formula	symmetry	case	functional	remark	result
nickel disilicide	Fm-3m	-	PBEsol on rescaled r2SCAN geometries	not checked against measurements	bulk ballistic G/A along [1-21] (T = 300 K) 0.608 ×10¹⁵ S/m²
cobalt metal	P63/mmc	-	r2SCAN on rescaled PBEsol geometries	not checked against measurements	bulk ballistic G/A along [10-10] (T = 300 K) 1.03 ×10¹⁵ S/m²
titanium trialuminide	I4/mmm	tetragonal D0_22-ordered, space group I4/mmm (No. 139)	DFT (r2SCAN)	not checked against measurements	bulk ballistic G/A along [100] (T = 300 K) 0.551 ×10¹⁵ S/m²
tungsten monocarbide	P-6m2	-	PBEsol + non-self-consistent spin-orbit coupling on rescaled r2SCAN geometries	not checked against measurements	bulk ballistic G/A along [2-1-10] (T = 300 K) 0.298 ×10¹⁵ S/m²
Pt	Fm-3m	-	RPBE on rescaled PBEsol geometries	not checked against measurements	bulk ballistic G/A along [001] (T = 300 K) 2.06 ×10¹⁵ S/m²
dimolybdenum nitride	I41/amd	-	DFT (r2SCAN)	not checked against measurements	bulk ballistic G/A along [1-1-1] (T = 300 K) 0.890 ×10¹⁵ S/m²
tungsten silicide	I4/mmm	-	PBEsol + non-self-consistent spin-orbit coupling on rescaled r2SCAN geometries	not checked against measurements	bulk ballistic G/A along [110] (T = 300 K) 0.132 ×10¹⁵ S/m²
AlPt	P213	-	PBEsol on rescaled r2SCAN geometries	not checked against measurements	bulk ballistic G/A along [001] (T = 300 K) 0.209 ×10¹⁵ S/m²